non-crystalline InGaZnO$_4$ formed by cooling at 3 kelvin per picosecond, O atom (neighbours Ga at 1.96 Å (which has 5 O), Zn at 2.04 Å (4 O), In at 2.09 Å (5 O), In at 2.47 Å (6 O)), pristine, quenched model 6, 1 eV broadening, energies calibrated against the measured ZnO peak by LAK with a full core hole on r2SCAN geometries (remark: not checked against measurements; a learned potential made the glass) => peak cross-section of the O K-edge absorption (1st of 2 peaks) 1.14 Mb, peak cross-section of the O K-edge absorption (2nd of 2 peaks) 0.75 Mb